## interstitial H in amorphous In-Sn-Zn oxide (In:Sn:Zn = 4:1:1), Fermi level at the conduction band minimum, against ½H2
HSE06 results
remark: a learned potential made the glass; not checked against measurements
SD over samples of the formation energy at the ground-state site, q = +1: 0.13 eV
between-sample standard deviation of the formation energy at the energetically most favorable site for charge -1, with the -1 state restricted to the hydride: 0.19 eV